Crystal, Space group, Functional, Result
Ba6As3N, R-3, r2SCAN+SOC, spin-splitting energy ΔE (VB) 0.00 meV; valence-band spin-splitting constant 0.00 eV Å; spin splitting Δ_CB 0.00 meV; conduction-band spin-splitting coefficient α 0.00 eV Å
AgS2, Cc, r2SCAN+SOC, spin-splitting energy ΔE (VB) 33 meV; spin splitting Δ_CB 0.00 meV
orthorhombic BaF2, Pnma, r2SCAN+SOC, spin-splitting energy ΔE (VB) 0.00 meV; valence-band spin-splitting constant 0.00 eV Å; spin splitting Δ_CB 0.00 meV; conduction-band spin-splitting coefficient α 0.00 eV Å
BaBiO(AsO4), P-1, r2SCAN+SOC, spin-splitting energy ΔE (VB) 0.00 meV; valence-band spin-splitting constant 0.00 eV Å; spin splitting Δ_CB 0.00 meV; conduction-band spin-splitting coefficient α 0.00 eV Å
K2BaSb2O7, I4/mmm, r2SCAN+SOC, spin-splitting energy ΔE (VB) 0.00 meV; valence-band spin-splitting constant 0.00 eV Å; spin splitting Δ_CB 0.00 meV; conduction-band spin-splitting coefficient α 0.00 eV Å
Sn2SeS3, R-3m, r2SCAN+SOC, spin-splitting energy ΔE (VB) 0.00 meV; valence-band spin-splitting constant 0.00 eV Å; spin splitting Δ_CB 0.00 meV; conduction-band spin-splitting coefficient α 0.00 eV Å
Ca3TaN3, Cmcm, r2SCAN+SOC, spin-splitting energy ΔE (VB) 0.00 meV; valence-band spin-splitting constant 0.00 eV Å; spin splitting Δ_CB 0.00 meV; conduction-band spin-splitting coefficient α 0.00 eV Å
RhAsSe, P2_13, r2SCAN+SOC, spin-splitting energy ΔE (VB) 11 meV; spin splitting Δ_CB 23 meV
CsTlIn2Br8, I-4, r2SCAN+SOC, spin-splitting energy ΔE (VB) 49 meV; spin splitting Δ_CB 150 meV
AgAuBr2Cl2, C2/c, r2SCAN+SOC, spin-splitting energy ΔE (VB) 0.00 meV; valence-band spin-splitting constant 0.00 eV Å; spin splitting Δ_CB 0.00 meV; conduction-band spin-splitting coefficient α 0.00 eV Å
Fr3Pb2F7, I4/mmm, r2SCAN+SOC, spin-splitting energy ΔE (VB) 0.00 meV; valence-band spin-splitting constant 0.00 eV Å; spin splitting Δ_CB 0.00 meV; conduction-band spin-splitting coefficient α 0.00 eV Å
MgGaRhO4, Imma, r2SCAN+SOC, spin-splitting energy ΔE (VB) 0.00 meV; valence-band spin-splitting constant 0.00 eV Å; spin splitting Δ_CB 0.00 meV; conduction-band spin-splitting coefficient α 0.00 eV Å